[r²SCAN+rVV10] LaVP2 in Pbcm: V/N = 21 Å^3/atom
[r2SCAN] Th4PaPt4Cd in P4/m: calculated density = 13.82 g/cm3, cohesive energy of the solid = 6.38 eV atom⁻¹, D(E_F) = 0.818 per eV per atom
[r2SCAN] NbGeAs in P4/nmm: net magnetic moment μ = 0.0 Bohr magnetons per atom
[r2SCAN] BiScO4 in P2/c: formation energy = -2.1 eV atom⁻¹
[r²SCAN+rVV10] MnCu4C2S2 in P-1: calculated density = 5.08 g/cm3, energy relative to the most stable decomposition products = 87 meV per atom, cohesive energy of the solid = 4.85 eV atom⁻¹, D(E_F) = 0.13 per eV per atom
[r2SCAN] ZrMoGa3 in Cm: V/N = 17 Å^3/atom
[r2SCAN] C-type gallium metaphosphate: formation energy = -2.3 eV atom⁻¹
[r2SCAN] In4AlN5 in P21: calculated density = 6.43 g/cm3, energy relative to the most stable decomposition products = 14 meV per atom, cohesive energy of the solid = 4.11 eV atom⁻¹